First-principles data

At the ωB97M-V//r²SCAN+rVV10 level, tetraisopropoxohafnium adsorbed on amorphous Si3N4 with 4.3 NH2 and 4.3 NH per nm² (2.33 nm² cell) (remark: not checked against measurements; one patch of a glass that a learned potential made; the slab has a lower form) shows an adsorption energy of the intact molecule, negative when bound of -2.31 eV.